Computed values

An H atom (neighbours Zn at 1.56 Å (which has 2 O), Zn at 1.99 Å (4 O); nearest O at 2.50 and 2.64 Å) at an O vacancy with one H 2.5 Å away (charge 0; as H on metal; the missing O was bonded to 1 Ga and 2 Zn; the metals nearest to the vacant site are Ga at 1.7 Å, Zn at 1.8 Å, Zn at 2.2 Å, Ga at 3.5 Å and Zn at 3.6 Å) in InGaZnO₄ (amorphous, low density, 5.24 g/cm³) was studied in HSE06 on r2SCAN geometries (remark: a learned potential made the glass; this form is never the stable one in HSE06), where its site-projected s spin magnetisation (PAW sphere) equals 0.017 electrons.

An O atom (neighbours Ga at 1.90 Å (which has 4 O), Zn at 1.99 Å (3 O), Zn at 2.12 Å (4 O), Ga at 2.34 Å (4 O); 2.42 Å from the defect) at an O vacancy (charge +1; the missing O was bonded to 2 Ga and 1 Zn; nearest metals Ga at 1.7 Å, Zn at 1.7 Å, Ga at 2.9 Å, Ga at 3.1 Å and Ga at 3.3 Å) in amorphous In-Ga-Zn oxide (In:Ga:Zn = 1:4:1) was studied in DFT (r2SCAN) (remark: a learned potential made the glass; this form is never the stable one in HSE06), where its site-projected s spin magnetisation (PAW sphere) equals 0.017 electrons and its l = 1 projected spin population in the atom's PAW augmentation sphere equals 0.115 electrons.

A Zn atom (neighbours O at 1.90, 1.95, 2.02 and 2.41 Å; nearest metal Zn at 2.74 Å; 3.15 Å from the defect) at an O vacancy with one H 2.2 Å away (charge 0; as H on metal; the missing O was bonded to 4 Zn; the metals nearest to the vacant site are Zn at 1.5 Å, Zn at 2.3 Å, Zn at 2.9 Å, Zn at 3.1 Å and Zn at 3.2 Å) in a-InGaZnO (In:Ga:Zn = 1:1:4) was studied in HSE06 on r2SCAN geometries (remark: a learned potential made the glass; it may ionize in a larger cell; this form is never the stable one in HSE06), where its site-projected s spin magnetisation (PAW sphere) equals 0.009 electrons, its l = 1 projected spin population in the atom's PAW augmentation sphere equals 0.007 electrons and its d spin density integrated over the atom's PAW sphere equals 0.012 electrons.